With PBEsol on HSE06 geometries, we obtain for the Ni(Ti) defect in anatase (titanium dioxide) (charge +2, spin 1, about C2 symmetry, nucleus: Ni with 6 O at 1.84 to 1.86 Å, part of the defect, 1.84 Å from the atom with the most spin) (remark: transition-metal guests' couplings missed their lab check; a lower, rearranged state exists) an isotropic component of the nickel-61 hyperfine tensor of 18.7 MHz and an axial nickel-61 hyperfine coupling constant b (convention A∥ = a + 2b) of 12.8 MHz.
Calculations on the Ni(La) defect in hexagonal lanthana (charge +1, spin 2, about Cs symmetry, nucleus: Ni with 4 O at 1.86 to 1.93 Å, part of the defect and with the most spin) with DD-PBE0 on HSE06 geometries (remark: transition-metal guests' couplings missed their lab check; a lower, rearranged state exists; much of the isotropic part may be the PAW potential's error; the orbital term is left out, and may be large) yield an isotropic component of the nickel-61 hyperfine tensor of 43.4 MHz.
With PBEsol on HSE06 geometries, we obtain for the Ni(Mg) defect in periclase (magnesium oxide) (charge 0, spin 1, about Oh symmetry, nucleus: Ni with 6 O at 2.11 Å, part of the defect and with the most spin) (remark: transition-metal guests' couplings missed their lab check; much of the isotropic part may be the PAW potential's error; the orbital term is left out, and may be large) an isotropic component of the nickel-61 hyperfine tensor of 58.8 MHz.
With DD-PBE0 on HSE06 geometries, we obtain for the (Ni(i)–Ga(Si)) defect complex in diamond cubic silicon (charge 0, spin 1/2, about Cs symmetry, nucleus: Ni with 5 Si at 2.31 to 2.36 Å and 1 Ga at 2.37 Å, part of the defect and with the most spin) (remark: transition-metal guests' couplings missed their lab check; much of the isotropic part may be the PAW potential's error; the orbital term is left out, and may be large) an isotropic component of the nickel-61 hyperfine tensor of 34.8 MHz.